First-principles data

Calculations on an atomically thin sheet of TlIn2I3 with r²SCAN (remark: doubtful: it includes the strain energy of another functional's geometry) yield an energy of mixing from InI and TlI as such sheets of 0.874 meV/atom.